Relaxed structures from a DFT study of Nb on Si's site at the Lomer edge dislocation in Si (Fd-3m)

They can include metastable forms and reference structures, such as a clean host or a free molecule. Learned potentials proposed many of the starting structures, and made any amorphous part.

The defect in the dipole's cell (NbSi559, net moment 1 μB), relaxed in r2SCAN:
560
Lattice="19.118 -19.3038 -1.9265 19.1181 19.3038 1.9234 0 0 15.3992" pbc="T T T"
Si 19.185 -17.244 -0.004
Si 21.205 -15.862 -0.004
Si 17.372 -15.838 -0.004
Si 15.891 -11.671 -0.004
Si 19.623 -11.732 -0.004
Si 23.464 -11.727 -0.005
Si 12.113 -11.561 -0.005
Si 25.445 -10.364 -0.005
Si 14.04 -10.294 -0.005
Si 17.782 -10.306 -0.004
Si 21.548 -10.337 -0.005
Si 8.275 -6.466 -0.003
Si 12.117 -6.468 -0.004
Si 15.834 -6.299 -0.004
Si 19.554 -6.161 -0.004
Si 23.41 -6.146 -0.004
Si 27.358 -6.035 -0.004
Si 31.283 -6.045 -0.004
Si 10.197 -5.233 -0.003
Si 6.492 -5.016 -0.003
Si 13.902 -5.018 -0.004
Si 17.59 -4.803 -0.004
Si 21.422 -4.764 -0.004
Si 25.307 -4.726 -0.004
Si 33.339 -4.739 -0.004
Si 29.33 -4.586 -0.004
Si 9.012 -1.235 -0.003
Si 11.398 -1.238 -0.003
Si 5.41 -0.76 -0.002
Si 15.013 -0.753 -0.003
Si 26.768 -0.762 -0.004
Si 1.537 -0.703 -0.003
Si 18.95 -0.653 -0.003
Si 35.899 -0.663 -0.005
Si 31.958 -0.56 -0.005
Si 23.159 -0.282 -0.004
Si 23.162 -1.892 1.842
Si 18.843 -18.588 1.921
Si 17.569 -14.481 1.92
Si 21.387 -14.49 1.92
Si 19.523 -13.101 1.92
Si 23.389 -13.13 1.92
Si 15.818 -12.985 1.921
Si 10.189 -9.013 1.919
Si 14.047 -9.007 1.92
Si 17.79 -8.966 1.919
Si 21.553 -8.943 1.918
Si 25.448 -8.928 1.92
Si 29.312 -8.928 1.921
Si 8.261 -7.743 1.921
Si 12.122 -7.746 1.92
Si 15.893 -7.616 1.92
Si 23.473 -7.556 1.917
Si 19.637 -7.539 1.916
Si 27.379 -7.483 1.92
Si 10.201 -3.987 1.922
Si 6.588 -3.714 1.921
Si 13.817 -3.715 1.921
Si 17.42 -3.437 1.914
Si 21.299 -3.336 1.883
Si 25.193 -3.335 1.931
Si 33.47 -3.342 1.922
Si 29.356 -3.156 1.948
Si 8.512 -2.471 1.92
Si 11.892 -2.473 1.922
Si 4.988 -2.094 1.923
Si 15.42 -2.092 1.92
Si 19.235 -2.025 1.908
Si 35.57 -2.018 1.92
Si 31.574 -1.904 1.927
Si 7.933 1.9 1.922
Si 12.446 1.897 1.921
Si 3.929 2.027 1.922
Si 16.441 2.029 1.92
Si 20.279 2.072 1.909
Si 34.498 2.103 1.919
Si 27.567 2.384 1.892
Si 30.972 2.486 1.928
Si 10.188 3.112 1.921
Si 6.036 3.347 1.922
Si 14.336 3.347 1.922
Si 18.27 3.452 1.922
Si 25.622 3.646 1.888
Si 32.9 3.729 1.921
Si 29.238 3.953 1.895
Si 8.252 7.486 1.922
Si 12.126 7.484 1.922
Si 16.03 7.576 1.923
Si 19.863 7.583 1.924
Si 23.606 7.627 1.92
Si 27.364 7.74 1.919
Si 10.191 8.927 1.922
Si 14.052 8.937 1.923
Si 17.942 8.971 1.923
Si 21.717 8.991 1.921
Si 25.449 9.014 1.92
Si 29.299 9.007 1.919
Si 23.682 13.001 1.921
Si 16.111 13.142 1.922
Si 19.977 13.115 1.921
Si 18.112 14.502 1.922
Si 21.928 14.494 1.921
Si 27.145 -1.974 1.957
Si 23.885 2.095 1.983
Si 22.023 3.548 1.969
Si 19.192 -17.244 3.846
Si 21.209 -15.861 3.845
Si 17.383 -15.836 3.846
Si 15.89 -11.671 3.846
Si 19.623 -11.731 3.844
Si 23.463 -11.727 3.845
Si 12.11 -11.569 3.837
Si 25.445 -10.364 3.845
Si 14.036 -10.299 3.841
Si 17.782 -10.305 3.844
Si 21.547 -10.336 3.843
Si 8.276 -6.468 3.847
Si 12.115 -6.473 3.847
Si 15.834 -6.3 3.843
Si 19.56 -6.151 3.828
Si 23.401 -6.155 3.843
Si 27.357 -6.041 3.849
Si 10.197 -5.234 3.846
Si 6.494 -5.017 3.846
Si 13.901 -5.021 3.845
Si 17.589 -4.8 3.838
Si 21.429 -4.746 3.813
Si 25.298 -4.743 3.845
Si 33.338 -4.738 3.847
Si 9.005 -1.238 3.846
Si 11.388 -1.241 3.847
Si 5.409 -0.76 3.847
Si 14.983 -0.76 3.845
Si 1.536 -0.703 3.847
Si 18.858 -0.698 3.841
Si 22.732 -0.655 3.832
Si 35.898 -0.662 3.845
Si 26.669 -0.57 3.834
Si 31.957 -0.544 3.846
Si 7.544 0.549 3.847
Si 12.845 0.548 3.846
Si 3.6 0.673 3.847
Si 16.788 0.676 3.844
Si 20.662 0.73 3.836
Si 34.088 0.769 3.846
Si 30.49 1.24 3.848
Si 10.188 4.574 3.846
Si 6.163 4.745 3.847
Si 14.211 4.744 3.847
Si 18.097 4.818 3.849
Si 25.577 4.979 3.827
Si 33.007 5.029 3.846
Si 29.28 5.207 3.826
Si 8.226 6.038 3.846
Si 12.15 6.037 3.847
Si 16.099 6.174 3.849
Si 23.67 6.308 3.841
Si 27.36 6.442 3.828
Si 31.204 6.453 3.833
Si 21.722 10.327 3.846
Si 25.454 10.299 3.845
Si 14.057 10.369 3.848
Si 17.95 10.359 3.849
Si 16.033 11.742 3.848
Si 19.877 11.748 3.847
Si 23.612 11.688 3.845
Si 12.134 11.816 3.849
Si 22.119 15.85 3.846
Si 18.294 15.873 3.847
Si 20.309 17.256 3.846
Si 31.288 -6.053 3.856
Si 29.335 -4.603 3.862
Si 24.535 0.784 3.869
Si 28.108 1.225 3.854
Si 21.876 4.873 3.886
Si 19.937 6.237 3.864
Si 18.844 -18.588 5.771
Si 17.574 -14.479 5.771
Si 21.388 -14.49 5.77
Si 19.525 -13.098 5.77
Si 23.39 -13.129 5.77
Si 15.823 -12.983 5.773
Si 10.182 -9.028 5.771
Si 14.042 -9.014 5.769
Si 17.791 -8.961 5.764
Si 21.548 -8.945 5.769
Si 25.445 -8.93 5.77
Si 29.311 -8.929 5.772
Si 12.115 -7.756 5.77
Si 8.263 -7.745 5.772
Si 15.888 -7.619 5.768
Si 23.466 -7.56 5.768
Si 19.639 -7.531 5.758
Si 27.375 -7.486 5.772
Si 10.194 -3.989 5.771
Si 6.584 -3.716 5.771
Si 13.807 -3.719 5.771
Si 17.394 -3.451 5.769
Si 21.223 -3.42 5.765
Si 25.162 -3.344 5.768
Si 33.461 -3.338 5.771
Si 29.316 -3.119 5.771
Si 8.507 -2.472 5.771
Si 11.884 -2.475 5.772
Si 4.985 -2.094 5.772
Si 15.403 -2.094 5.77
Si 19.202 -2.041 5.768
Si 23.063 -2.006 5.765
Si 35.566 -2.016 5.77
Si 27.057 -1.902 5.771
Si 31.564 -1.895 5.771
Si 7.935 1.899 5.772
Si 12.448 1.897 5.771
Si 3.933 2.027 5.772
Si 16.449 2.026 5.77
Si 20.303 2.06 5.768
Si 24.095 2.105 5.788
Si 34.515 2.104 5.77
Si 27.613 2.471 5.772
Si 30.993 2.479 5.77
Si 10.19 3.113 5.771
Si 6.039 3.347 5.771
Si 14.341 3.345 5.772
Si 18.287 3.444 5.771
Si 22.105 3.474 5.776
Si 25.693 3.718 5.778
Si 32.916 3.726 5.77
Si 29.299 3.987 5.769
Si 8.252 7.486 5.772
Si 12.126 7.484 5.772
Si 16.031 7.576 5.774
Si 19.86 7.591 5.784
Si 23.615 7.625 5.767
Si 27.363 7.729 5.757
Si 10.191 8.927 5.772
Si 14.053 8.936 5.773
Si 17.939 8.977 5.779
Si 21.722 8.988 5.768
Si 25.454 9.014 5.769
Si 29.297 8.999 5.761
Si 23.683 13 5.77
Si 16.11 13.144 5.772
Si 19.978 13.114 5.772
Si 18.113 14.502 5.772
Si 21.929 14.493 5.771
Si 19.192 -17.244 7.696
Si 21.209 -15.861 7.695
Si 17.383 -15.836 7.696
Si 15.896 -11.664 7.696
Si 19.622 -11.73 7.696
Si 23.462 -11.726 7.695
Si 12.112 -11.567 7.706
Si 25.443 -10.365 7.695
Si 14.038 -10.295 7.701
Si 17.788 -10.295 7.696
Si 21.545 -10.335 7.695
Si 8.273 -6.469 7.697
Si 12.111 -6.475 7.694
Si 15.826 -6.306 7.695
Si 19.536 -6.178 7.695
Si 23.394 -6.161 7.695
Si 27.349 -6.035 7.695
Si 31.275 -6.038 7.695
Si 10.194 -5.235 7.696
Si 6.491 -5.018 7.696
Si 13.895 -5.023 7.695
Si 17.579 -4.808 7.695
Si 21.4 -4.79 7.696
Si 25.286 -4.737 7.695
Si 33.333 -4.735 7.696
Si 29.313 -4.576 7.695
Si 9.004 -1.239 7.696
Si 11.386 -1.241 7.697
Si 5.408 -0.76 7.697
Si 14.978 -0.762 7.696
Si 1.537 -0.704 7.697
Si 18.851 -0.703 7.696
Si 22.723 -0.661 7.695
Si 35.9 -0.662 7.695
Si 26.663 -0.552 7.696
Si 31.958 -0.543 7.695
Si 7.543 0.549 7.697
Si 12.843 0.548 7.696
Si 3.6 0.673 7.697
Si 16.785 0.673 7.696
Si 20.658 0.719 7.695
Si 24.529 0.767 7.697
Si 34.091 0.77 7.695
Si 28.117 1.237 7.695
Si 30.499 1.245 7.696
Si 10.189 4.574 7.697
Si 6.164 4.745 7.696
Si 14.215 4.742 7.697
Si 18.107 4.813 7.696
Si 21.918 4.829 7.697
Si 25.602 5.034 7.695
Si 33.012 5.029 7.696
Si 29.304 5.235 7.696
Si 8.227 6.038 7.697
Si 12.152 6.036 7.696
Si 16.106 6.171 7.696
Si 19.965 6.209 7.697
Si 23.674 6.317 7.695
Si 27.387 6.475 7.695
Si 31.224 6.471 7.695
Si 21.728 10.323 7.695
Si 25.458 10.297 7.695
Si 14.059 10.367 7.701
Si 17.945 10.368 7.697
Si 16.029 11.747 7.698
Si 19.88 11.745 7.696
Si 23.615 11.687 7.695
Si 12.135 11.811 7.703
Si 22.116 15.85 7.696
Si 18.29 15.874 7.696
Si 20.306 17.256 7.696
Si 18.843 -18.588 9.621
Si 17.569 -14.479 9.621
Si 21.386 -14.49 9.62
Si 19.523 -13.099 9.621
Si 23.388 -13.13 9.62
Si 15.82 -12.981 9.62
Si 10.189 -9.012 9.624
Si 14.048 -9.005 9.624
Si 17.793 -8.96 9.628
Si 21.549 -8.945 9.622
Si 25.445 -8.93 9.62
Si 29.311 -8.93 9.618
Si 8.261 -7.742 9.623
Si 12.122 -7.745 9.623
Si 15.894 -7.613 9.625
Si 23.467 -7.56 9.623
Si 19.64 -7.53 9.633
Si 27.376 -7.486 9.618
Si 10.195 -3.988 9.621
Si 6.584 -3.716 9.621
Si 13.806 -3.72 9.62
Si 17.394 -3.451 9.622
Si 21.223 -3.42 9.626
Si 25.162 -3.344 9.622
Si 33.461 -3.338 9.62
Si 29.316 -3.119 9.621
Si 8.507 -2.472 9.621
Si 11.884 -2.475 9.621
Si 4.985 -2.094 9.622
Si 15.403 -2.095 9.621
Si 19.202 -2.042 9.624
Si 23.063 -2.006 9.626
Si 35.566 -2.016 9.619
Si 27.057 -1.902 9.62
Si 31.563 -1.894 9.619
Si 7.935 1.899 9.621
Si 12.448 1.897 9.622
Si 3.933 2.027 9.622
Si 16.449 2.026 9.622
Si 20.303 2.06 9.623
Si 24.095 2.105 9.606
Si 34.515 2.104 9.619
Si 27.612 2.471 9.618
Si 30.993 2.479 9.622
Si 10.19 3.112 9.622
Si 6.039 3.347 9.621
Si 14.341 3.345 9.622
Si 18.287 3.445 9.621
Si 22.105 3.474 9.617
Si 25.693 3.718 9.613
Si 32.916 3.725 9.621
Si 29.299 3.987 9.622
Si 8.251 7.485 9.622
Si 12.127 7.482 9.621
Si 16.033 7.572 9.62
Si 19.861 7.591 9.609
Si 23.616 7.625 9.623
Si 27.364 7.731 9.633
Si 10.191 8.924 9.621
Si 14.056 8.93 9.621
Si 17.94 8.976 9.615
Si 21.723 8.989 9.623
Si 25.455 9.014 9.622
Si 29.299 9.001 9.629
Si 23.681 13 9.62
Si 16.107 13.146 9.623
Si 19.976 13.115 9.62
Si 18.11 14.503 9.621
Si 21.927 14.493 9.621
Si 19.185 -17.243 11.546
Si 21.205 -15.861 11.545
Si 17.372 -15.837 11.545
Si 15.891 -11.67 11.547
Si 19.623 -11.731 11.547
Si 23.463 -11.727 11.545
Si 12.113 -11.56 11.548
Si 25.445 -10.364 11.546
Si 14.04 -10.293 11.547
Si 17.782 -10.305 11.548
Si 21.547 -10.336 11.547
Si 8.275 -6.466 11.547
Si 12.117 -6.468 11.548
Si 23.401 -6.154 11.547
Si 31.288 -6.053 11.535
Si 27.358 -6.041 11.541
Si 10.197 -5.233 11.547
Si 6.493 -5.016 11.548
Si 13.903 -5.017 11.549
Si 25.298 -4.743 11.545
Si 33.339 -4.74 11.542
Si 29.336 -4.603 11.529
Si 9.006 -1.238 11.546
Si 11.388 -1.241 11.547
Si 5.409 -0.76 11.547
Si 14.982 -0.761 11.547
Si 1.536 -0.704 11.547
Si 35.898 -0.663 11.544
Si 31.957 -0.544 11.544
Si 7.544 0.548 11.546
Si 12.845 0.548 11.547
Si 3.6 0.673 11.547
Si 16.788 0.675 11.548
Si 24.535 0.783 11.524
Si 34.088 0.769 11.543
Si 28.107 1.225 11.537
Si 30.49 1.24 11.544
Si 10.188 4.573 11.547
Si 6.162 4.745 11.546
Si 14.211 4.743 11.546
Si 18.098 4.817 11.544
Si 21.877 4.872 11.507
Si 33.009 5.032 11.544
Si 8.226 6.038 11.547
Si 12.15 6.036 11.546
Si 16.1 6.173 11.545
Si 19.938 6.236 11.529
Si 23.671 6.308 11.55
Si 21.723 10.327 11.546
Si 25.454 10.299 11.546
Si 14.059 10.366 11.542
Si 17.95 10.358 11.544
Si 16.033 11.741 11.545
Si 19.877 11.748 11.545
Si 23.612 11.688 11.545
Si 12.136 11.81 11.54
Si 22.116 15.85 11.546
Si 18.29 15.873 11.546
Si 20.306 17.256 11.545
Si 15.836 -6.297 11.55
Si 19.56 -6.15 11.564
Si 17.591 -4.798 11.554
Si 21.43 -4.746 11.579
Si 18.858 -0.698 11.551
Si 22.732 -0.655 11.559
Si 26.669 -0.57 11.558
Si 20.661 0.73 11.555
Si 25.579 4.981 11.563
Si 29.281 5.208 11.564
Si 27.362 6.444 11.562
Si 31.205 6.455 11.556
Si 29.357 -3.156 13.443
Si 27.146 -1.974 13.435
Si 23.886 2.095 13.41
Si 22.022 3.547 13.424
Si 18.843 -18.589 13.471
Si 17.568 -14.481 13.47
Si 21.386 -14.491 13.47
Si 19.522 -13.101 13.47
Si 23.388 -13.13 13.47
Si 15.817 -12.985 13.471
Si 10.188 -9.013 13.472
Si 14.047 -9.006 13.471
Si 17.79 -8.965 13.472
Si 21.553 -8.942 13.472
Si 25.448 -8.928 13.47
Si 29.312 -8.928 13.469
Si 8.26 -7.742 13.472
Si 12.121 -7.746 13.471
Si 15.893 -7.615 13.472
Si 23.473 -7.556 13.473
Si 19.637 -7.538 13.475
Si 27.379 -7.483 13.47
Si 10.201 -3.986 13.472
Si 6.588 -3.714 13.472
Si 13.819 -3.712 13.473
Si 17.42 -3.436 13.478
Si 21.3 -3.336 13.509
Si 25.193 -3.335 13.46
Si 33.47 -3.343 13.468
Si 8.512 -2.471 13.473
Si 11.892 -2.473 13.472
Si 4.988 -2.093 13.472
Si 15.421 -2.09 13.472
Si 19.235 -2.024 13.484
Si 35.57 -2.018 13.469
Si 23.162 -1.892 13.549
Si 31.574 -1.905 13.463
Si 7.933 1.9 13.471
Si 12.446 1.897 13.473
Si 3.929 2.027 13.472
Si 16.441 2.028 13.473
Si 20.279 2.071 13.482
Si 34.499 2.103 13.47
Si 27.566 2.385 13.498
Si 30.973 2.487 13.462
Si 10.188 3.112 13.472
Si 6.036 3.347 13.471
Si 14.336 3.346 13.472
Si 18.27 3.451 13.471
Si 25.621 3.646 13.501
Si 32.902 3.731 13.468
Si 29.238 3.953 13.495
Si 8.252 7.486 13.471
Si 12.126 7.484 13.471
Si 16.03 7.576 13.47
Si 19.863 7.583 13.468
Si 23.607 7.627 13.471
Si 27.364 7.741 13.472
Si 10.191 8.927 13.471
Si 14.052 8.936 13.47
Si 17.942 8.971 13.47
Si 21.717 8.991 13.47
Si 25.449 9.015 13.471
Si 29.299 9.007 13.471
Si 23.682 13.001 13.47
Si 16.112 13.141 13.47
Si 19.976 13.115 13.471
Si 18.112 14.502 13.471
Si 21.928 14.494 13.471
Si 7.545 0.548 15.396
Si 12.86 0.549 15.396
Si 3.6 0.673 15.397
Si 16.828 0.683 15.396
Si 20.8 0.756 15.395
Si 34.086 0.765 15.394
Si 28.152 1.082 15.395
Si 30.537 1.256 15.394
Nb 25.225 1.388 15.396
Si 10.187 4.574 15.396
Si 6.162 4.745 15.396
Si 14.21 4.745 15.396
Si 18.094 4.82 15.396
Si 21.89 4.843 15.396
Si 25.58 5.008 15.395
Si 33.005 5.028 15.394
Si 29.286 5.23 15.395
Si 8.226 6.038 15.396
Si 12.149 6.038 15.396
Si 16.098 6.177 15.396
Si 19.949 6.221 15.396
Si 23.659 6.312 15.395
Si 27.366 6.463 15.395
Si 31.213 6.464 15.394
Si 21.722 10.327 15.395
Si 25.453 10.3 15.395
Si 14.057 10.369 15.396
Si 17.949 10.359 15.396
Si 16.033 11.742 15.396
Si 19.876 11.748 15.396
Si 23.611 11.688 15.395
Si 12.134 11.815 15.395
Si 22.119 15.85 15.396
Si 18.293 15.873 15.396
Si 20.309 17.256 15.395
